Calculated properties

monoclinic Cs2RbHoCl6 (space group P2_1/c, monoclinic) by r2SCAN+rVV10 -> average electron effective mass 2.40 m_0
monoclinic Na2ZnO2 (space group P2_1/c, monoclinic) by r2SCAN shifted to the HSE06 gap -> RI (long-wavelength limit) 1.74, electronic contribution to the dielectric constant 3.04, optical constant n at 589 nm 1.80, long-wavelength birefringence 0.039, 589 nm birefringence 0.044, Abbe coefficient 15